With r2SCAN, we obtain for Cd2PbS2Se (P1, triclinic) a formation energy per atom of -0.68 eV atom⁻¹. Calculations on Ti2AlO (P6_3/mmc, hexagonal) with MACE-MPA-0 (machine-learned potential) yield a formation energy per atom of -1.53 eV atom⁻¹. Calculations on CoAsS4 (C2/m, monoclinic) with LDA (remark: doubtful: it includes the strain energy of another functional's geometry) yield a formation energy per atom of -0.39 eV atom⁻¹. With PET-OMat-S (machine-learned potential), we obtain for CuAs (P-3m1, trigonal) a formation energy per atom of 0.12 eV atom⁻¹. With r2SCAN+rVV10, we obtain for Hf2ZrTi3Nb3Pd3 (Cmm2, orthorhombic) a formation energy per atom of -0.33 eV atom⁻¹. With PBEsol, we obtain for K4BaSnSe2Te2 (Pm) a formation energy per atom of -1.00 eV atom⁻¹. Calculations on BaCoF6 (R-3m, rhombohedral) with r2SCAN+rVV10 yield a formation energy per atom of -2.85 eV atom⁻¹. With HSE06, we obtain for CuPdNi2Ge2 (P4mm, tetragonal) a formation energy per atom of -0.30 eV atom⁻¹.